Calculated properties

PBEsol gives a niobium substitutional on silicon (Nb$_{\mathrm{Si}}$) in zincblende GeSi (ordered model, charge -1, 2 unpaired electrons) (remark: from a small supercell, whose images affect the defect strongly) a distance between Nb and its 4 nearest Ge neighbours of 2.51 Å and a Nb–Ge bond-stretching stiffness for each of the 4 Ge atoms closest to Nb of 9.4 eV/Å².